Simulation summary

When trigonal ordered BeZnSe0.5S0.5Te (space group P3m1) is calculated with optB88-vdW+U, the electron effective mass is 0.24 mₑ.
When ScY2Al2N5 (space group R3m) (on the lattice of ScIn2Al2N5) is calculated with MS2, the electron effective mass is 0.34 mₑ.
We ran GGA-PBEsol on ordered Mg<sub>0.5</sub>Zn<sub>0.5</sub>O (space group Cm) ((100)-plane biaxial strain: +1%) and found that its electron effective mass is 0.26 mₑ.
We ran GGA-PBEsol on AlGaSc<sub>3</sub>N<sub>5</sub> (space group I4mm) (biaxially strained by +1.5% in the (001) plane, cell otherwise fixed) (remark: doubtful: the gap is so narrow that the bands may be inverted) and found that its electron effective mass is 0.23 mₑ.
We ran r²SCAN on Ge<sub>4</sub>SnSiN<sub>8</sub> (space group R3m) ((0001)-plane biaxial strain: +0.5%) and found that its electron effective mass is 0.42 mₑ.
When SnBaO<sub>2</sub> (space group P4mm) (constrained to the PbSnO<sub>2</sub> lattice) is calculated with rev-vdW-DF2, the electron effective mass is 0.36 mₑ.
We ran GGA-PBEsol on ordered CdS<sub>0.6</sub>Se<sub>0.4</sub> (space group R3m) (+1.5% uniaxial strain parallel to [0001]) and found that its electron effective mass is 0.08 mₑ.
We ran GGA-PBE on Zn<sub>2</sub>Pb<sub>4</sub>SeTe<sub>5</sub> (space group Pm) ((010)-plane biaxial strain: -1.6%) (remark: doubtful) and found that its electron effective mass is 0.38 mₑ.
We ran optB88-vdW on MoWCa<sub>2</sub>O<sub>8</sub> (space group C2) (remark: doubtful) and found that its electron effective mass is 4.55 mₑ.
When Ga<sub>2</sub>Sc<sub>5</sub>N<sub>7</sub> (space group C2/m) is calculated with GGA-PBEsol, the electron effective mass is 0.31 mₑ.
When NbBiBa<sub>2</sub>O<sub>6</sub> (space group Pmm2) is calculated with r2SCAN+rVV10 (remark: doubtful), the electron effective mass is 3.32 mₑ.
When SnMgGe<sub>2</sub>N<sub>4</sub> (space group Cm) is calculated with GGA-PBE, the electron effective mass is 0.54 mₑ.